Q: What does r²SCAN ΔSCF give for an O atom (of a hydroxyl; neighbours Zn at 2.03 Å (which has 4 O), In at 2.21 Å (6 O), In at 2.62 Å (6 O); H at 0.978 Å; 0.98 Å from the defect) at an O vacancy holding two H (charge +2; as one H on metal and a hydroxyl; the missing O was bonded to 1 In, 1 Ga and 2 Zn; nearest metals Ga at 1.8 Å, Zn at 2.1 Å, In at 2.3 Å, Zn at 2.5 Å and Zn at 3.3 Å) in a-InGaZnO4 obtained at a quenching rate of 270 K ps⁻¹ (remark: a learned potential made the glass; without the cell's charged background, about 0.2 eV higher per unit of positive charge)?
A: The core-level O 1s binding-energy shift (relative to its element's mean in the defect-free film) is 0.81 eV.